Simulation summary

formula & symmetry & method & remark & highest phonon wavenumber at q = 0 (without LO–TO splitting) [1/cm] \\
\hline
CsAlTe2 & C2/c & PBEsol & without LO-TO splitting & 353 \\